According to HSE, the Sn-Li pair (Sn_{Hf}–Liᵢ) in monoclinic HfO₂ (space group P2₁/c) (total magnetic moment 1 μB for q = 0 and 0 μB for q = -1, metastable configuration at q = 0) (remark: one charge is never the lowest (negative U); such values missed their lab check) has an E_rel (q = 0, from the q = -1 geometry) of 1.17 eV, a Huang–Rhys factor in charge state 0, starting from the geometry of charge state -1 of 24, an effective mode energy in charge state 0, one-dimensional 0/-1 configuration coordinate of 43 meV, an E_rel (q = -1, from the q = 0 geometry) of 1.13 eV, a Huang–Rhys factor in charge state -1, starting from the geometry of charge state 0 of 24 and an effective mode energy in charge state -1, one-dimensional 0/-1 configuration coordinate of 42 meV.

According to HSE06 ΔSCF on r2SCAN+rVV10 geometries, a C atom (in C2H7O3Si; bonded to 3 H and O; one of 2 alike) of the adsorbed product of the step O-Si(OMe)3* + H2O → O-Si(OH)(OMe)2* + MeOH (earlier: Si(OMe)4 binds at O-H and loses OMe as MeOH) on amorphous SiO₂ surface with OH at an areal density of 4.1 nm⁻² (adsorbed at a surface density of 0.69 × 10¹⁴ per cm²) (remark: not checked against measurements; one small patch, and a learned potential made the glass; the surface is metastable, as it has a lower form; the product may have lower forms) has a core-level C 1s binding-energy shift (relative to C bonded to 3 H and O in gaseous Si(OMe)4) of -0.07 eV.

According to GGA-PBEsol, CoAl (space group Pm3̄m) (stretched along [110], otherwise unconstrained) has a σ_true at 1% tensile strain of 3.12 GPa, a σ_true at 2.5% tensile strain of 7.69 GPa, a σ_true at 5% tensile strain of 14.6 GPa, a σ_true at 7.5% tensile strain of 20.6 GPa and a σ_true at 10% tensile strain of 25.5 GPa.

At the PBEsol ΔSCF on r2SCAN geometries level, Cu on Zr's site in monoclinic ZrO2 (space group P21/c) (charge -1, atom: O with 3 Zr at 2.04 to 2.18 Å, 3.1 Å from the defect) (remark: such values missed their lab check; the ground state's spin is unsure) shows an O 1s BE shift referenced to the same crystallographic site in the pristine host of -0.89 eV and an O 1s BE shift referenced to the mean over O sites in the pristine host of -0.67 eV.

According to GGA-PBEsol, a 4-atom Mn cluster on monolayer 1T-PtSe2 (unreacted with the surface) (remark: the same calculation in r2SCAN+rVV10 missed its lab check; rests on an intact structure that is metastable against reacting with the surface; its magnetic state differs between methods; the flat form isn't level) has an energy change on going from the flat-lying to the heaped or upright form of -0.44 eV.

At the HSE level, the Sc-Sc pair (ScHf–ScHf) in HfZrO₄ (space group Pc) (polar orthorhombic phase, Hf and Zr in alternate (001) planes, charge -1, spin 1/2, about C1 symmetry, nucleus: O with 2 Sc at 2.15 to 2.25 Å and 1 Zr at 2.25 Å, with the most spin) (remark: this charge is never the stable one) shows a ¹⁷O A-tensor eigenvalue of smallest magnitude of 78.2 MHz, an intermediate-magnitude principal value of the ¹⁷O hyperfine tensor of 79.2 MHz, an oxygen-17 hyperfine interaction tensor eigenvalue farthest from zero of -294 MHz and an A_iso^core(¹⁷O) of 106 MHz.

According to HSE06 ΔSCF on r2SCAN geometries, an In atom (with a share of the trapped electrons; neighbours O at 2.12, 2.12 and 2.14 Å; nearest metal Ga at 2.69 Å; 2.64 Å from the defect) at interstitial H (charge -1; as a hydroxyl; nearest metals In at 2.6 Å, In at 2.6 Å, In at 2.8 Å, In at 2.9 Å and Zn at 2.9 Å) in amorphous indium gallium zinc oxide with an atomic ratio of In:Ga:Zn = 10:1:1 (remark: not checked against measurements; a learned potential made the glass; metals trap two of the electrons, and in HSE06 such forms are almost never as stable as charge +1; includes a lasting rearrangement of the glass; without the cell's charged background, about 0.2 eV higher per unit of positive charge) has an In 3d core-level shift (CLS) from the mean In binding energy in the pristine film of -0.28 eV.

At the transition-state theory with Eckart tunneling on r2SCAN-D4//ωB97X-D3(BJ) level, the exchange reaction SiBr₄(g) + SiH₂I₂(g) → SiBr₃I(g) + SiH₂BrI(g) (remark: not checked against measurements) shows a log₁₀ of the second-order rate constant (cm³ molecule⁻¹ s⁻¹) in the infinite-pressure limit at 100 °C of -39.1, a log₁₀ of the second-order rate constant (cm³ molecule⁻¹ s⁻¹) in the infinite-pressure limit at 200 °C of -34.0, a log₁₀ of the second-order rate constant (cm³ molecule⁻¹ s⁻¹) in the infinite-pressure limit at 300 °C of -30.7 and a log₁₀ of the second-order rate constant (cm³ molecule⁻¹ s⁻¹) in the infinite-pressure limit at 400 °C of -28.4.

According to ωB97M-V//ωB97X-D3(BJ), the gas-phase protolysis Si(CH3)3(N(CH3)2) + CH3SH → Si(CH3)2(N(CH3)2)(SCH3) + CH4 (remark: this method missed its lab check on activation energies) has a singlet TS enthalpy relative to isolated reactants (T = 298 K) of 201.1 kJ mol⁻¹.

According to GGA-PBEsol, Cu diffusion along the Σ7 (321)[-111] symmetric tilt grain boundary in fcc Ir (remark: the same calculation in r2SCAN missed its lab check) has a Cu–V pair migration energy along [1̄11] (Ir sites) of 1.27 eV, a Cu–V pair migration energy along [14̄5] (Ir sites) of 1.34 eV, an Em(Cu_i) along [1̄11], interstitial or interstitialcy of 2.64 eV and an Em(Cu_i) along [14̄5], interstitial or interstitialcy of 3.15 eV.

At the r2SCAN+rVV10 level, (La, Nb):HfO₂, antipolar orthorhombic Pbca, La/(all cations) = 6.25%, Nb/(all cations) = 6.25% (Hf₂₈La₂Nb₂O₆₄ SQS supercell, one configuration, matched to the polar phase's (001) plane at 0% biaxial strain, own lowest-energy orientation) (remark: not checked against measurements) shows a smallest pseudocubic lattice constant of 5.032 Å, an intermediate pseudocubic lattice constant of 5.058 Å and a largest of the three pseudocubic cell lengths of 5.257 Å.

At the rev-vdW-DF2 level, the band of the symmetric Mo-C stretch of CH2 bonded to three Mo (mixed with the rock of CH2 bonded to three Mo; 2 modes per cell) at the reacting site after the step Me* → CH2* + H* (earlier: Me is adsorbed alone) on clean (110) surface of molybdenum (A_cell = 1.1 nm²) (remark: not checked against measurements; the product may have lower forms) shows an IIR per cell (E ⊥ surface) of 1.0 km/mol.

According to HSE, the O-Si pair (ON–SiAl) in wurtzite AlN (charge +1, spin 1/2, about Cs symmetry, nucleus: O with 3 Al at 1.82 Å, part of the defect, 2.6 Å from the atom with the most spin) (remark: this charge is never the stable one) has an isotropic hyperfine parameter a for ¹⁷O of -154 MHz, a uniaxial hyperfine constant b of the oxygen-17 nucleus (A∥ = a + 2b) of -19.6 MHz, a nuclear quadrupole coupling constant of ¹⁷O of 3.11 MHz, a quadrupolar asymmetry parameter ηQ of 0.05, a N↑ − N↓ in the atom's Voronoi cell of 0.156 electrons and a s-orbital spin population in the atom's PAW sphere of 0.017 electrons.

At the RPBE//rev-vdW-DF2 level, Zr(N(CH3)2)2 adsorbed on Al-terminated D023-ZrAl3(110) (remark: the same calculation in rev-vdW-DF2 missed its lab check) shows a formation energy relative to Zr(s), CH₄(g), NH₃(g) and H₂(g) of 3.02 eV.

According to RPBE on rescaled r2SCAN geometries, cleavage fracture on (100) planes in Mo₂C (space group Pbcn) (isotypic with ζ-Fe₂N, a < c < b, cut through a layer rather than between layers, C topmost on both sides) (remark: not checked against measurements) has a relaxed W_sep (1×1 cell, total for the two surfaces) of 5.53 J/m^2.

At the dielectric-dependent range-separated hybrid r2SCAN level, Cd on B's site beside a vacancy of N in free-standing monolayer h-BN (remark: the electrons may not be bound; such values missed their lab check) shows a double acceptor level (-/2-) above Ev of 7.93 eV and a (-1/-2) charge transition level relative to the vacuum level of 0.09 eV.

At the HISS level, interstitial H at the interfaces of Si₃N₄ on both polar surfaces of GaN (z = 2.5 Å into the GaN from interface 2, GaN N face (0001̄) against Si₃N₄, coordination 1 N (q = +1) and 2 Ga (q = -1)) (remark: one site in one model; the same calculation in HSE06 missed its lab check) shows a +1/-1 CTL relative to the GaN VBM of 3.49 eV.

According to LAK on r2SCAN geometries, a Zn atom (bonded to 4 O; 2.72 Å from the defect) at interstitial H (charge -1; as a hydroxyl; nearest metals Zn at 2.4 Å, Zn at 2.5 Å, Ga at 2.6 Å, Zn at 2.7 Å and Ga at 2.9 Å) in amorphous Ga-Zn oxide (Ga:Zn = 1:1) (remark: such values missed their lab check; a learned potential made the glass; metals trap two of the electrons) has a ⁶⁷Zn quadrupole coupling C_Q (eQV_zz/h) of 18.7 MHz.

According to LDA, In₂SeTe (GaSe structure) bilayer, layers ordered Te-In-In-Se then Se-In-In-Te going up, under AbbA BccB → AbbA CaaC sliding (bottom-up stacking notation, uppercase anions) (remark: not checked against measurements) has a shear domain wall energy γDW from the Frenkel-Kontorova model of 0.791 eV/nm, a tensile DW energy (FK model) of 1.307 eV/nm and a tensile domain wall width (Frenkel-Kontorova model) of 4.75 nm.

At the r2SCAN-D4/SMD//B3LYP-D4 with no outer waters level, the aqueous-phase reaction of [Pb(CH₂N₅)(H₂O)₄]⁺ with CH₂N₅⁻ giving [Pb(CH₂N₅)₂(H₂O)₃] + H₂O (ligand, in any protonation state: 5-aminotetrazolate) (remark: the same calculation in ωB97M-V/SMD missed its lab check; the method's mean absolute error on like measurements is 10.1 log units) shows a log10 K_assoc at T = 25 °C of 1.4.

According to r2SCAN+rVV10, tetragonal (P4mm) PbZr₀.₅Ti₀.₅O₃(001) sandwiched between short-circuited Ag(001) electrodes (16 cation planes thick, ending in (Zr,Ti)O2 below and PbO above, ordered alloy, fcc Ag strained to fit the film, single domain, polarized toward the top interface, at the interface that the polarization points toward) (remark: not checked against measurements) has a number of contacts per unit area between film Pb and electrode Ag atoms of 25.2 per nm², a minimum Pb(film)–Ag(electrode) interatomic distance d_min of 3.15 Å and a mean separation of film Pb and electrode Ag atoms in contact across the interface of 3.15 Å.

According to rev-vdW-DF2//r2SCAN+rVV10, the reaction H2O(g) → O(surface) + H2(g) on initially bare CoSi2(111), ending in a Si-Co-Si trilayer, after adsorbing 8.2 O per nm² (1.10 nm² cell) (remark: not checked against measurements; a rebuilt layer, which a real surface needn't reach) has a coverage-averaged reaction energy, 0 → this coverage of -1.23 eV.

According to HISS, the Ge-Fe pair (Ge_{Si}–Feᵢ) in diamond cubic Si (space group Fd3̄m) (spin magnetic moments of 3 and 2 μB in charge states +1 and 0, respectively) (remark: the pair isn't bound at some charges; such barriers missed their lab check, and real ones can be far lower) has a classical electron capture barrier at charge +1 from the configuration coordinate diagram of 0.03 eV, a Marcus barrier for electron capture in charge state +1 of 0.03 eV and a Marcus barrier for hole capture in charge state 0 of 2.36 eV.

At the r2SCAN on r2SCAN+rVV10 geometries level, a C atom (in a molecule with no bond to the surface; bonded to 2 H, N and C; C-N 1.46 Å, C-C 1.53 Å; one of 5 alike) of intact adsorbed Ta(NtBu)(NEt2)3 on β-Si3N4(0001) with 6.0 NH2 and 6.0 NH per nm² (coverage 0.67 per nm²) shows a ground-state QTAIM charge of C of 0.43 e, a Q_Bader of C (final state, incl. core-hole charge) of -0.73 e, a gain in QTAIM electron population of the adsorbate due to the core hole (exaggerates the charge transfer) of 0.04 and a range (max − min) of C 1s shifts over like atoms in the initial-state approximation of 0.35 eV.

At the r2SCAN ΔSCF on r2SCAN+rVV10 geometries level, a C atom (in a molecule with no bond to the surface; bonded to O and Co; one of 2 alike) of intact adsorbed CoCp(CO)2 on amorphous InGaZnO₄ surface with OH at an areal density of 6.9 nm⁻² (adsorbed at a surface density of 0.86 × 10¹⁴ per cm²) (remark: not checked against measurements; one small patch, and a learned potential made the glass; the surface is metastable, as it has a lower form; less sure, as electrons probably drifted into a level that the hole pulls down) shows a core-level C 1s binding-energy shift (relative to C bonded to O and Co in gaseous CoCp(CO)2) of -0.35 eV and a final-state (screening) part of the C 1s shift (relative to C bonded to O and Co in gaseous CoCp(CO)2) of -1.02 eV.

At the r²SCAN level, SiC (space group F-43m) (in shear on (110) along [001], other stresses relaxed) shows a strain normal to the shear plane at 1.4% shear strain of 0.0 %, a strain normal to the shear plane at 3.5% shear strain of 0.0 %, a strain normal to the shear plane at 7% shear strain of 0.2 %, a strain normal to the shear plane at 10.5% shear strain of 0.4 %, a strain normal to the shear plane at 14% shear strain of 0.8 % and a strain normal to the shear plane at 17.5% shear strain of 1.5 %.

According to r2SCAN on r2SCAN+rVV10 geometries, a C atom (in C2H6Al; bonded to 3 H and Al; C-Al 1.97 Å) of the adsorbed product of the step O-H* + AlMe3 → O-AlMe2* + CH4 on hydroxylated (111)-oriented slab of bixbyite Y₂O₃ with 3.1 bridged OH groups per nm² (adsorbed at a surface density of 0.52 × 10¹⁴ per cm²) (remark: the product may have lower forms) has a ground-state QTAIM charge of C of -0.70 e, a Q_Bader of C (final state, incl. core-hole charge) of -1.36 e and a gain in QTAIM electron population of the adsorbate due to the core hole (exaggerates the charge transfer) of 0.10.

According to PBEsol ΔSCF on r2SCAN+rVV10 geometries, a C atom (in C2H5O; bonded to 3 H and C) of the adsorbed product of the step OH* + EtOH → OEt* + H2O on hydroxylated rutile SnO₂(110) with surface densities of 4.7 terminal and 4.7 bridging OH per nm² (adsorbed at a surface density of 0.78 × 10¹⁴ per cm²) (remark: not checked against measurements; the product may have lower forms) has a ΔEB(C 1s) vs. CH3CH2OH(g) (C atom bonded to 3 H atoms and to C) of -1.05 eV.

At the r2SCAN+rVV10 level, the band of the Mo-O stretch of O bonded to Mo (one mode per cell) at the reacting site after the step MoO2Cl2 → MoOCl2* + O* on clean (111) surface of platinum (A_cell = 1.1 nm²) (remark: the product may have lower forms) shows a bond length averaged over the stretching bonds of 1.665 Å and a longitudinal Cartesian force constant between the bonded atoms of 50.2 eV/Å².

At the r²SCAN level, the H-O pair (Hᵢ–Oᵢ) in monoclinic Ga₂O₃ (spin magnetic moments of 1 and 0 μB in charge states +2 and +1, respectively) (remark: the pair isn't bound at some charges; the host also self-traps holes; such energies were too low in their lab check) shows an E_abs for hole photoemission to the valence band from q = +2 (vertical) of 1.60 eV.

According to r2SCAN on HSE06 geometries, the C-Zn pair (CO–ZnAl) in alpha-Al₂O₃ (space group R3̄c) (charge +2, spin 1/2, about C1 symmetry, nucleus: Al with 5 O at 1.84 to 1.99 Å and 1 C at 2.18 Å, 2.18 Å from the atom with the most spin) has a ²⁷Al CQ of 4.96 MHz and a N↑ − N↓ in the atom's Voronoi cell of 0.025 electrons.

According to GGA-PBEsol, Bi diffusion along the Σ5 (310)[001] symmetric tilt grain boundary in fcc Rh (remark: the same calculation in r2SCAN missed its lab check; may depend on the cell's width) has a change in diffusion activation energy from bulk to boundary (direction of lowest activation energy) of -1.13 eV and a ΔQ + E_seg for the direction of lowest activation energy, with ΔQ = Qgb − Q_bulk of -2.40 eV.